DFT results

When GaAl6BN8 (F-43m) is calculated with PET-MAD-S 1.6 (machine-learned potential), the G_Hill is 134.9 GPa, the VRH Young's modulus is 333.3 GPa, the C11 is 320.1 GPa, the C12 is 154.1 GPa, the C44 is 186.9 GPa and the ν (Hill average) is 0.235.